Relaxed structures from a DFT study of Cr on Si's site at the C core of the 90° Shockley partial in SiC (F-43m)

They can include metastable forms and reference structures, such as a clean host or a free molecule. Learned potentials proposed many of the starting structures, and made any amorphous part.

The defect in the dipole's cell (C288CrSi287, charge -2, net moment 2 μB), relaxed in r2SCAN:
576
Lattice="15.0888 -15.1411 0.0158 16.9147 15.1411 -0.0209 0 0 12.3218" pbc="T T T"
C 15.712 -12.927 0.022
Si 17.458 -12.288 0.019
C 12.062 -10.407 0.017
C 17.395 -10.402 0.012
Si 13.838 -9.778 0.016
C 8.448 -7.874 0.018
C 13.825 -7.88 0.01
Si 15.607 -7.254 0.007
Si 10.243 -7.237 0.008
C 15.641 -5.364 0.004
Si 22.67 -4.814 0.009
Si 6.6 -4.696 0.015
Si 12.09 -4.712 0.003
C 27.806 -2.874 0.035
C 6.524 -2.803 0.011
Si 2.871 -2.197 0.02
Si 14.034 -2.194 0.001
Si 29.528 -2.21 0.02
C 2.618 -0.309 0.042
C 14.295 -0.311 0.001
C 29.329 -0.323 0.001
Si 0.809 0.321 0.02
Si 27.477 0.278 0.036
Si 6.053 0.36 0.022
C 16.284 2.212 -0.006
C 27.271 2.185 0.013
Si 23.596 2.725 0.049
Si 29.039 2.828 0.006
Si 12.828 2.904 -0.003
C 18.16 4.73 -0.003
C 23.564 4.681 0.01
C 12.869 4.77 0.001
Si 19.963 5.342 0.002
Si 25.362 5.331 0.01
Si 14.632 5.384 -0.001
C 9.338 7.244 -0.008
C 19.971 7.247 0.001
C 14.635 7.262 0.004
Si 11.097 7.874 0.016
Si 16.4 7.892 0
Si 21.761 7.881 0.007
C 11.063 9.74 0.04
C 16.36 9.778 0.002
C 21.732 9.788 0
Si 12.804 10.395 0.016
Si 18.124 10.409 -0.001
C 18.028 12.298 -0.004
Si 24.404 -2.32 0.075
C 24.457 -0.501 0.1
Si 10.915 0.504 0.137
Si 8.816 0.507 1.167
C 20.033 -10.371 1.532
C 16.489 -7.888 1.547
C 21.775 -7.887 1.534
Si 18.258 -7.256 1.544
Si 23.546 -7.285 1.546
C 18.281 -5.38 1.542
C 12.967 -5.346 1.549
Si 20.057 -4.765 1.541
Si 9.366 -4.659 1.511
Si 14.771 -4.726 1.546
C 20.13 -2.897 1.535
C 14.876 -2.835 1.545
C 9.409 -2.73 1.451
Si 21.911 -2.293 1.55
Si 16.699 -2.204 1.535
Si 11.337 -2.148 1.526
C 22.19 -0.465 1.514
C 16.94 -0.319 1.521
Si 18.789 0.298 1.493
Si 30.169 0.314 1.544
C 3.264 2.227 1.541
C 13.65 2.224 1.537
C 18.977 2.192 1.52
C 8.452 2.32 1.467
Si 20.832 2.776 1.522
Si 4.985 2.902 1.521
Si 15.432 2.852 1.535
Si 10.203 2.951 1.523
C 15.498 4.74 1.537
C 20.86 4.696 1.534
C 26.275 4.698 1.546
C 10.222 4.798 1.535
Si 6.699 5.401 1.507
Si 11.99 5.392 1.539
Si 17.282 5.367 1.536
C 22.673 7.247 1.546
C 11.986 7.254 1.548
C 17.292 7.26 1.539
Si 13.744 7.889 1.543
Si 19.074 7.887 1.539
C 13.705 9.764 1.547
C 19.041 9.786 1.54
Si 15.454 10.407 1.541
Si 20.82 10.428 1.539
C 15.362 12.29 1.537
Si 17.101 12.934 1.535
C 16.893 14.824 1.533
C 13.057 -12.928 1.564
Si 14.813 -12.297 1.562
C 14.742 -10.405 1.556
Si 11.143 -9.79 1.56
Si 16.506 -9.774 1.552
C 11.139 -7.872 1.551
Si 7.548 -7.233 1.561
Si 12.933 -7.247 1.551
C 23.531 -5.442 1.551
C 7.55 -5.295 1.55
Si 25.264 -4.772 1.607
C 3.824 -2.814 1.562
Si 26.917 -2.216 1.594
Si 5.609 -2.145 1.573
C 26.723 -0.385 1.577
C 5.34 -0.258 1.619
C 11.757 -0.296 1.587
Si 3.482 0.342 1.573
Si 13.502 0.331 1.555
C 24.493 2.158 1.59
Si 26.296 2.749 1.562
Si 22.674 5.308 1.558
C 25.201 -2.898 1.67
Cr 24.332 0.071 1.818
C 9.093 -0.275 2.894
Si 8.6 -2.102 3.023
Si 21.415 0.233 2.998
Si 7.582 2.947 3.016
C 7.583 4.8 3.042
C 15.72 -12.926 3.102
Si 17.466 -12.288 3.101
C 12.067 -10.406 3.099
C 17.398 -10.405 3.092
Si 13.841 -9.776 3.095
Si 19.151 -9.764 3.083
C 8.446 -7.879 3.099
C 13.827 -7.881 3.09
C 19.13 -7.895 3.082
Si 15.608 -7.255 3.087
Si 20.894 -7.279 3.078
Si 10.238 -7.228 3.087
C 15.642 -5.366 3.084
C 20.894 -5.43 3.082
C 10.256 -5.297 3.074
Si 22.66 -4.848 3.091
Si 12.079 -4.701 3.088
Si 17.428 -4.736 3.081
Si 6.651 -4.639 3.096
C 22.648 -3.04 3.098
C 17.526 -2.852 3.077
C 27.84 -2.888 3.106
C 12.162 -2.802 3.096
C 6.645 -2.668 3.096
Si 2.865 -2.199 3.096
Si 14.023 -2.188 3.087
Si 19.324 -2.226 3.069
C 2.629 -0.308 3.097
C 14.294 -0.305 3.107
C 19.557 -0.344 3.052
C 29.363 -0.32 3.092
Si 0.825 0.322 3.087
Si 10.866 0.349 3.09
Si 16.108 0.323 3.077
Si 27.508 0.289 3.057
C 21.694 2.135 3.076
C 11.018 2.24 3.058
C 16.29 2.213 3.071
C 27.283 2.192 3.097
C 5.826 2.349 3.072
Si 23.588 2.683 3.126
Si 18.101 2.834 3.061
Si 29.047 2.833 3.084
Si 12.794 2.86 3.071
C 12.848 4.741 3.077
C 18.165 4.732 3.071
C 23.564 4.661 3.114
Si 19.969 5.346 3.071
Si 25.361 5.323 3.085
Si 9.345 5.404 3.07
Si 14.621 5.369 3.076
C 9.339 7.254 3.076
C 14.627 7.251 3.08
C 19.98 7.259 3.076
Si 11.102 7.87 3.086
Si 16.396 7.886 3.079
Si 21.776 7.898 3.081
C 11.079 9.725 3.103
C 16.357 9.773 3.08
C 21.763 9.827 3.077
Si 12.818 10.385 3.091
Si 18.121 10.407 3.078
C 18.025 12.296 3.075
Si 14.462 12.932 3.079
Si 6.016 0.499 3.221
Si 24.31 -2.317 3.306
C 23.771 -0.617 3.983
Si 8.108 0.51 4.253
C 22.249 -0.52 4.46
C 13.059 -12.929 4.649
Si 14.817 -12.297 4.644
C 14.743 -10.405 4.637
C 20.033 -10.367 4.632
Si 11.153 -9.779 4.636
Si 16.507 -9.774 4.632
C 11.142 -7.868 4.628
C 16.489 -7.889 4.628
C 21.779 -7.886 4.619
Si 18.258 -7.258 4.622
Si 23.548 -7.283 4.633
Si 7.544 -7.234 4.637
Si 12.935 -7.246 4.628
C 18.279 -5.384 4.622
C 23.546 -5.437 4.639
C 7.548 -5.299 4.636
C 12.969 -5.349 4.624
Si 20.053 -4.773 4.619
Si 9.362 -4.662 4.625
Si 14.772 -4.728 4.623
C 20.111 -2.91 4.62
C 3.807 -2.833 4.631
C 14.878 -2.84 4.621
C 9.4 -2.732 4.622
Si 21.88 -2.338 4.617
Si 26.964 -2.265 4.639
Si 16.693 -2.204 4.614
Si 5.574 -2.146 4.634
C 26.761 -0.378 4.598
C 16.93 -0.32 4.613
Si 13.438 0.343 4.643
Si 18.743 0.308 4.583
Si 30.197 0.315 4.618
C 3.258 2.227 4.631
C 13.638 2.225 4.616
C 18.957 2.201 4.603
C 8.442 2.32 4.551
Si 15.429 2.848 4.61
Si 20.798 2.802 4.593
Si 26.353 2.805 4.644
Si 4.981 2.907 4.625
Si 10.198 2.904 4.596
C 15.495 4.738 4.615
C 20.848 4.712 4.614
C 26.287 4.717 4.628
C 10.218 4.768 4.605
Si 22.66 5.324 4.628
Si 6.701 5.399 4.593
Si 11.985 5.38 4.618
Si 17.281 5.363 4.612
C 11.984 7.245 4.625
C 17.29 7.256 4.618
C 22.667 7.255 4.625
Si 13.745 7.878 4.622
Si 19.072 7.882 4.617
C 13.711 9.749 4.625
C 19.036 9.778 4.617
Si 15.458 10.401 4.622
Si 20.814 10.419 4.616
C 15.373 12.286 4.619
Si 17.112 12.932 4.618
C 16.923 14.825 4.618
Si 25.304 -4.823 4.672
C 25.297 -2.992 4.722
Si 11.293 -2.151 4.651
C 5.166 -0.284 4.688
C 11.574 -0.267 4.693
Si 3.421 0.333 4.657
C 24.58 2.133 4.728
Si 24.995 0.238 4.977
C 7.827 -0.284 5.964
Si 21.463 0.241 6.025
Si 19.32 -2.224 6.144
Si 8.318 -2.137 6.096
C 19.593 -0.342 6.097
Si 16.093 0.323 6.145
Si 27.57 0.26 6.128
C 21.686 2.15 6.121
C 5.878 2.254 6.149
Si 18.09 2.838 6.143
Si 7.591 2.933 6.104
C 7.582 4.786 6.127
Si 9.347 5.386 6.145
C 15.72 -12.925 6.188
Si 17.464 -12.285 6.183
C 12.059 -10.411 6.18
C 17.4 -10.398 6.174
Si 13.838 -9.778 6.177
Si 19.151 -9.744 6.165
C 8.443 -7.878 6.18
C 13.823 -7.881 6.171
C 19.138 -7.873 6.163
Si 15.607 -7.255 6.168
Si 20.908 -7.256 6.158
Si 10.24 -7.24 6.167
C 15.639 -5.365 6.166
C 20.926 -5.388 6.161
C 10.269 -5.325 6.154
Si 22.703 -4.786 6.174
Si 6.599 -4.695 6.175
Si 12.087 -4.714 6.163
Si 17.426 -4.736 6.161
C 22.754 -2.911 6.172
C 27.848 -2.912 6.182
C 6.524 -2.803 6.172
C 12.19 -2.821 6.161
C 17.522 -2.849 6.158
Si 2.875 -2.198 6.183
Si 14.029 -2.195 6.161
C 2.629 -0.31 6.21
C 14.289 -0.312 6.161
C 29.376 -0.335 6.16
Si 0.827 0.322 6.19
Si 6.053 0.36 6.184
C 16.281 2.213 6.152
C 27.28 2.16 6.184
C 11.075 2.347 6.152
Si 23.549 2.75 6.192
Si 29.049 2.829 6.171
Si 12.828 2.903 6.156
C 18.157 4.732 6.154
C 23.551 4.684 6.176
C 12.868 4.769 6.16
Si 19.959 5.346 6.154
Si 25.353 5.328 6.163
Si 14.632 5.382 6.159
C 9.342 7.236 6.153
C 19.969 7.25 6.16
C 14.635 7.26 6.164
Si 11.105 7.854 6.173
Si 16.401 7.889 6.16
Si 21.758 7.883 6.162
C 11.083 9.708 6.198
C 16.361 9.775 6.163
C 21.73 9.789 6.159
Si 12.823 10.363 6.168
Si 18.126 10.407 6.16
C 18.033 12.296 6.16
Si 14.47 12.912 6.161
Si 24.525 -2.296 6.285
Si 10.916 0.503 6.298
C 25.097 -0.491 6.786
Si 8.817 0.505 7.328
C 26.601 -0.486 7.536
C 9.408 -2.73 7.612
C 22.131 -0.386 7.604
C 8.452 2.318 7.628
C 13.062 -12.933 7.726
Si 14.818 -12.296 7.725
C 14.742 -10.405 7.717
C 20.034 -10.371 7.694
Si 11.131 -9.805 7.719
Si 16.508 -9.772 7.713
C 11.13 -7.884 7.712
C 16.491 -7.886 7.708
C 21.776 -7.888 7.695
Si 12.928 -7.253 7.712
Si 18.261 -7.252 7.703
Si 23.547 -7.296 7.704
Si 7.545 -7.231 7.72
C 23.541 -5.455 7.709
C 12.962 -5.351 7.71
C 18.287 -5.373 7.7
C 7.549 -5.294 7.711
Si 20.064 -4.755 7.697
Si 9.365 -4.66 7.672
Si 14.767 -4.729 7.706
C 20.137 -2.875 7.687
C 3.825 -2.815 7.726
C 14.869 -2.836 7.707
Si 21.915 -2.276 7.688
Si 26.958 -2.325 7.728
Si 16.688 -2.204 7.696
Si 5.609 -2.146 7.736
Si 11.336 -2.149 7.688
C 11.757 -0.297 7.75
C 16.923 -0.319 7.685
Si 3.486 0.342 7.739
Si 13.502 0.331 7.718
Si 18.749 0.308 7.652
Si 30.177 0.312 7.703
C 3.267 2.227 7.705
C 13.65 2.224 7.699
C 18.96 2.197 7.681
Si 26.268 2.721 7.714
Si 20.801 2.797 7.678
Si 4.986 2.902 7.683
Si 10.204 2.947 7.684
Si 15.432 2.852 7.697
C 15.497 4.74 7.7
C 20.849 4.707 7.695
C 26.246 4.669 7.702
C 10.223 4.793 7.696
Si 22.657 5.329 7.714
Si 6.7 5.399 7.668
Si 11.992 5.384 7.701
Si 17.281 5.366 7.698
C 11.989 7.243 7.712
C 17.291 7.259 7.702
C 22.667 7.256 7.705
Si 13.746 7.88 7.708
Si 19.074 7.886 7.701
C 13.71 9.754 7.715
C 19.04 9.784 7.703
Si 15.458 10.399 7.706
Si 20.82 10.428 7.7
C 15.369 12.282 7.704
Si 17.106 12.93 7.701
C 16.895 14.822 7.701
Si 25.288 -4.835 7.767
C 25.258 -3.001 7.837
C 5.342 -0.258 7.782
C 24.375 2.114 7.782
Si 23.884 0.232 7.953
C 9.093 -0.275 9.056
Si 19.151 -9.763 9.244
C 19.13 -7.893 9.242
Si 15.606 -7.257 9.247
Si 20.894 -7.278 9.237
Si 10.236 -7.23 9.248
C 15.641 -5.367 9.244
C 20.896 -5.425 9.237
C 10.255 -5.299 9.234
Si 22.664 -4.853 9.238
Si 12.078 -4.702 9.249
Si 17.427 -4.736 9.24
C 22.664 -3.034 9.221
C 17.525 -2.85 9.234
Si 19.319 -2.226 9.226
Si 8.6 -2.103 9.185
C 19.538 -0.339 9.205
C 29.283 -0.332 9.205
Si 16.106 0.324 9.246
Si 21.341 0.257 9.156
Si 27.407 0.266 9.172
C 11.018 2.239 9.22
C 16.289 2.213 9.236
C 21.662 2.152 9.239
C 27.251 2.169 9.232
C 5.827 2.349 9.234
Si 18.098 2.835 9.232
Si 29.034 2.819 9.235
Si 7.582 2.945 9.177
Si 12.794 2.859 9.235
C 12.848 4.739 9.242
C 18.164 4.732 9.236
C 7.583 4.797 9.202
Si 19.966 5.348 9.241
Si 25.354 5.329 9.248
Si 9.345 5.399 9.231
Si 14.621 5.369 9.241
C 9.338 7.247 9.237
C 14.627 7.251 9.248
C 19.98 7.26 9.241
Si 16.396 7.885 9.244
Si 21.774 7.902 9.245
C 16.356 9.772 9.247
C 21.762 9.829 9.24
Si 18.121 10.405 9.243
C 18.023 12.295 9.241
Si 14.452 12.921 9.238
C 15.72 -12.927 9.264
Si 17.466 -12.288 9.263
C 12.054 -10.418 9.256
C 17.397 -10.404 9.252
Si 13.834 -9.783 9.255
C 8.443 -7.879 9.258
C 13.823 -7.886 9.25
Si 6.651 -4.638 9.258
C 27.834 -2.895 9.282
C 12.161 -2.803 9.258
C 6.646 -2.669 9.258
Si 2.864 -2.2 9.261
Si 14.021 -2.189 9.251
C 2.626 -0.308 9.261
C 14.293 -0.305 9.272
Si 0.82 0.321 9.253
Si 10.866 0.349 9.252
Si 23.535 2.77 9.309
C 23.546 4.694 9.271
Si 11.105 7.852 9.256
C 11.084 9.698 9.278
Si 12.816 10.37 9.261
Si 24.346 -2.348 9.364
Si 6.017 0.499 9.384
C 23.826 -0.518 9.702
Si 8.109 0.511 10.415
C 22.311 -0.526 10.514
Si 21.896 -2.348 10.746
C 8.443 2.32 10.712
C 13.042 -12.933 10.798
Si 14.807 -12.302 10.801
C 14.737 -10.409 10.796
C 20.031 -10.369 10.793
Si 11.152 -9.779 10.798
Si 16.503 -9.776 10.792
C 11.142 -7.868 10.788
C 16.486 -7.89 10.788
C 21.775 -7.89 10.777
Si 18.256 -7.259 10.783
Si 23.544 -7.287 10.79
Si 7.545 -7.233 10.8
Si 12.935 -7.247 10.789
C 18.278 -5.382 10.78
C 23.532 -5.443 10.792
C 7.549 -5.298 10.797
C 12.97 -5.349 10.784
Si 20.053 -4.773 10.776
Si 25.284 -4.818 10.824
Si 9.363 -4.661 10.787
Si 14.773 -4.728 10.784
C 20.119 -2.902 10.764
C 3.807 -2.833 10.793
C 14.882 -2.84 10.783
C 9.401 -2.732 10.783
Si 11.294 -2.151 10.813
Si 16.699 -2.205 10.779
Si 26.92 -2.248 10.812
Si 5.573 -2.147 10.795
C 26.709 -0.358 10.757
C 5.165 -0.284 10.849
C 16.941 -0.32 10.778
Si 3.42 0.333 10.818
Si 13.439 0.343 10.808
Si 18.76 0.305 10.767
Si 30.134 0.311 10.772
C 3.257 2.226 10.792
C 13.639 2.225 10.78
C 18.961 2.198 10.774
C 24.559 2.168 10.822
Si 15.43 2.848 10.776
Si 20.801 2.795 10.783
Si 26.343 2.811 10.797
Si 4.981 2.906 10.785
Si 10.198 2.904 10.758
C 15.496 4.737 10.78
C 20.85 4.708 10.784
C 26.286 4.721 10.783
C 10.218 4.769 10.768
Si 22.659 5.335 10.805
Si 6.7 5.396 10.753
Si 11.985 5.38 10.785
Si 17.281 5.363 10.778
C 11.983 7.245 10.797
C 17.291 7.255 10.782
C 22.667 7.26 10.788
Si 13.742 7.882 10.791
Si 19.073 7.882 10.782
C 13.704 9.758 10.8
C 19.037 9.778 10.78
Si 15.452 10.406 10.787
Si 20.814 10.419 10.78
C 15.357 12.293 10.785
Si 17.099 12.934 10.78
C 16.884 14.826 10.767
C 25.244 -2.978 10.854
C 11.575 -0.266 10.855
Si 24.909 0.285 10.906
C 7.827 -0.284 12.125
Si 21.607 0.215 12.239
Si 19.146 -9.749 12.325
C 19.13 -7.881 12.323
Si 20.897 -7.268 12.319
C 20.903 -5.409 12.32
C 10.272 -5.322 12.314
Si 17.43 -4.736 12.323
C 22.681 -2.972 12.319
C 12.193 -2.82 12.322
C 17.534 -2.85 12.317
Si 19.342 -2.225 12.309
Si 8.319 -2.137 12.257
C 19.651 -0.35 12.257
Si 16.102 0.322 12.311
C 21.729 2.131 12.291
C 5.878 2.254 12.31
C 11.075 2.349 12.313
Si 18.096 2.835 12.313
Si 7.591 2.934 12.264
C 7.581 4.788 12.288
Si 9.346 5.392 12.306
